Within HSE06, a film, in (100) orientation, of thallium copper selenide TlCu$_3$Se$_2$ (roughly 14 Å in thickness, outermost Se sites occupied by S) is found to have an E$_{vac}$ − E$_{CBM}$ of 3.39 eV. Within PBEsol, a neutral vacancy on the molybdenum sublattice (8-fold site) in monoclinic titanium molybdenum silicide Ti$_2$Mo$_4$Si$_5$ [C2/c] (pure-element reservoirs, 44-atom supercell) (remark: doubtful: it relaxed to a cell whose proportions differ from the given one's by over 8%) is found to have a formation energy of 0.93 eV. Within PBEsol, In2TaNbN4 [P-6m2] is found to have a formation energy of -0.47 eV per atom. The (001) surface of tetragonal lithium uranium nitride LiUN$_2$ [I4$_1$/amd] (13.8 Å thick) was studied in LDA (remark: doubtful: it includes the strain energy of another functional's geometry), where its surface energy per unit area equals 1.02 J m-2.